formula	space group	method	result
quadruple perovskite LaCu3Mn4O12	-	r²SCAN+U	mean Bader charge (La) 2.13 e; mean Bader charge (Cu) 1.23 e; mean Bader charge (Mn) 1.97 e; mean Bader charge (O) -1.14 e
DyMoC2	Pnma	r2SCAN	mean Bader charge (Dy) 1.73 e; mean Bader charge (Mo) 1.42 e; mean Bader charge (C) -1.58 e